Computed values

Formula & Case & Functional & Remark & Effective Hubbard correlation energy U of the defect at charge +4 [eV] & Effective Hubbard correlation energy U of the defect at charge +3 [eV] & Effective Hubbard correlation energy U of the defect at charge +2 [eV] \\
\hline
N on O's site near the interface of amorphous HfO2 on amorphous InGaZn4O7 & 6.5 Å into the amorphous InGaZn4O7 from interface 2, at a site bonded to 1 Ga + 1 In + 2 Zn & TASK & one site in one model; includes a wider rearrangement of the stack; not converged with the cell's size; an unsure charge correction; the same calculation in HSE06 missed its lab check & -0.54 & 1.40 & -0.75 \\